First-principles data

polar orthorhombic (Pca21) ZrO₂ with Ti on 12.5% of the cation sites, (111) film, 0% biaxial strain, Zr₂₈Ti₄O₆₄ SQS cell, homogeneous polarization switching with polar and spacer layers interchanged / r²SCAN+rVV10 / saddle-point volume per cation site 33.51 Å3 / calculated energy gap (at the transition state) 3.6 eV